According to r²SCAN, a neutral Co vacancy (site 1 of 2) in CoMg in Fd-3m (24-atom cell) has an average displacement of first-nearest-neighbor atoms away from the defect site of -0.065 Å and a largest displacement of a host atom of 0.066 Å. At the PBEsol level, the AlCu<sub>2</sub>Co (010) surface in C2/m (4.0 Å film) (remark: doubtful) shows a work function of 4.14 eV. According to LDA, In on the Ag site in Zn<sub>2</sub>Ag<sub>2</sub>Ca in I4/mmm (1 in 10) (remark: doubtful: it includes the strain energy of another functional's geometry) has a substitutional energy of -0.22 eV. At the PBEsol+DMFT level, Sr2NiF6 in P-3m1 shows a theoretical bandgap energy of 8.02 eV.